Calculated properties

## CHCHC* → CHC* + CH* on Rh(111)
RPBE//rev-vdW-DF2 results
remark: not checked against measurements
reaction energy E_rxn, non-interacting separate adsorbates: -0.01 eV